DFT results

[r2SCAN-D4//ωB97X-D3(BJ)] gas-phase dissociative electron attachment e⁻ + RuCpCl(CO)2 → RuCpCl(CO)⁻ + CO (remark: not checked against measurements): thermochemical onset at 0 K = -0.05 eV
[CCSD(T)//ωB97X-D3(BJ)] gas-phase dissociative ionization e⁻ + YH(vinyl)2 → Y(vinyl)2⁺ + H + 2 e⁻ (remark: not checked against measurements): thermochemical onset at 0 K = 8.49 eV
[B2GP-PLYP-D3(BJ)//ωB97X-D3(BJ)] reaction InH3(PH3)(g) + e⁻ → InH2(PH3)⁺(g) + H(g) + 2e⁻ (remark: not checked against measurements): thermochemical onset at 0 K = 8.78 eV
[r2SCAN-D4//ωB97X-D3(BJ)] dissociative ionization of gaseous CH2FCHF into CH2FCF + H⁺ + 2 e⁻ by electron impact, parent molecule: 1,2-difluoroethyl radical (remark: not checked against measurements): thermochemical onset at 0 K = 17.67 eV
[r2SCAN-D4//ωB97X-D3(BJ)] electron-impact fragmentation of POI2 gas into the cation POI⁺ and the atomic anion I⁻ (remark: not checked against measurements): thermochemical onset at 0 K = 7.61 eV
[r2SCAN-D4//ωB97X-D3(BJ)] dissociative ionization of gaseous TeH(SH) into Te(SH) + H⁺ + 2 e⁻ by electron impact (remark: not checked against measurements): thermochemical onset at 0 K = 16.09 eV
[B2GP-PLYP-D3(BJ)//ωB97X-D3(BJ)] gas-phase dissociative ionization e⁻ + Rh(CO)(PMe3) → Rh(PMe3)⁺ + CO + 2 e⁻ (remark: not checked against measurements): thermochemical onset at 0 K = 8.18 eV
[CCSD(T)//ωB97X-D3(BJ)] gas-phase dissociative electron attachment e⁻ + InCl(NMe3) → In(NMe3) + Cl⁻ (remark: not checked against measurements): thermochemical onset at 0 K = 1.06 eV
[B2GP-PLYP-D3(BJ)//ωB97X-D3(BJ)] the gas-phase ion-pair formation e⁻ + HNO3 → NO3⁻ + H⁺ + e⁻, parent molecule: nitric acid (remark: not checked against measurements): thermochemical onset at 0 K = 13.90 eV
[ωB97M-V//ωB97X-D3(BJ)] the gas-phase ion-pair formation e⁻ + i-C3F7OCH3 → CH3OC(CF3)2⁺ + F⁻ + e⁻, parent molecule: heptafluoroisopropyl methyl ether (remark: not checked against measurements): thermochemical onset at 0 K = 9.50 eV
[r2SCAN-D4//ωB97X-D3(BJ)] gas-phase dissociative ionization e⁻ + SnEtCl → SnCl⁺ + C2H5 + 2 e⁻ (remark: not checked against measurements): thermochemical onset at 0 K = 9.18 eV
[ωB97M-V//ωB97X-D3(BJ)] reaction CBr3I(g) + e⁻ → CBr3⁺(g) + I(g) + 2e⁻: thermochemical onset at 0 K = 9.39 eV
[B2GP-PLYP-D3(BJ)//ωB97X-D3(BJ)] dissociative (e,2e) ionization of gas-phase IrH(PF3)4 to PF3⁺ and neutral IrH(PF3)3 (remark: not checked against measurements): thermochemical onset at 0 K = 13.20 eV
[CCSD(T)//ωB97X-D3(BJ)] dissociative (e,2e) ionization of gas-phase MgF(OH) to OH⁺ and neutral MgF (remark: not checked against measurements): thermochemical onset at 0 K = 17.63 eV
[PBE0-D3(BJ)//ωB97X-D3(BJ)] gas-phase dissociative ionization e⁻ + BMe(NH2) → B(NH2) + CH3⁺ + 2 e⁻ (remark: not checked against measurements): thermochemical onset at 0 K = 13.19 eV
[r2SCAN-D4//ωB97X-D3(BJ)] CFI⁻ formation through loss of neutral CF2 in DEA to gaseous C2F3I, parent molecule: trifluoroiodoethylene (remark: not checked against measurements): thermochemical onset at 0 K = 2.09 eV
[r2SCAN-D4//ωB97X-D3(BJ)] gas-phase dissociative ionization e⁻ + MoCl2(NMe2) → MoCl2⁺ + NMe2 + 2 e⁻ (remark: not checked against measurements): thermochemical onset at 0 K = 11.81 eV
[r2SCAN-D4//ωB97X-D3(BJ)] electron-impact cracking of Mn(CO)4 gas to Mn(CO)3⁺ + CO + 2e⁻ (remark: not checked against measurements; a ground state's spin is unsure): thermochemical onset at 0 K = 8.97 eV
[CCSD(T)//ωB97X-D3(BJ)] dissociative ionization of gaseous SnCl2(AsH3) into SnCl(AsH3) + Cl⁺ + 2 e⁻ by electron impact (remark: not checked against measurements): thermochemical onset at 0 K = 16.85 eV
[CCSD(T)//ωB97X-D3(BJ)] the gas-phase ion-pair formation e⁻ + GaCl(NMe3) → Ga(NMe3)⁺ + Cl⁻ + e⁻ (remark: not checked against measurements): thermochemical onset at 0 K = 5.98 eV
[r2SCAN-D4//ωB97X-D3(BJ)] gas-phase ion-pair formation e⁻ + InMe(nBu) → InMe⁻ + nBu⁺ (rearranged) + e⁻ (remark: not checked against measurements): thermochemical onset at 0 K = 7.69 eV
[PBE0-D3(BJ)//ωB97X-D3(BJ)] gas-phase dissociative electron attachment e⁻ + FeCp(CO)2 → FeCp(CO)⁻ + CO (remark: not checked against measurements): thermochemical onset at 0 K = 0.77 eV
[B2GP-PLYP-D3(BJ)//ωB97X-D3(BJ)] dissociative electron attachment to gas-phase ZrHCl2 yielding ZrHCl⁻ + Cl (remark: not checked against measurements): thermochemical onset at 0 K = 4.33 eV
[ωB97M-V//ωB97X-D3(BJ)] gas-phase dissociative electron attachment e⁻ + SnCl2(NEtMe) → SnCl(NEtMe)⁻ + Cl (remark: not checked against measurements): thermochemical onset at 0 K = 1.37 eV